Computed values

Calculations on AuSb4 (Ccce) with PET-OMAD-S (machine-learned potential) yield an E_form of 0.11 eV/atom.
With DFT (r2SCAN), we obtain for Nb5TaC3N3 (P-62m) (2 + 2 superlattice) an E_form of -0.99 eV/atom.
In the lab, GaN (P63mc) shows a band gap of 3.4 eV (hexagonal). Calculations on GaN (gallium(III) nitride) with GW (G0W0 from PBE) yield a theoretical energy band gap of 3.12 eV.
Calculations on ordered Si0.5Ge0.5 (I-4m2) (3 + 3 superlattice) with GFN1-xTB (tight binding) yield a cell volume per atom of 23.1 Å³ per atom.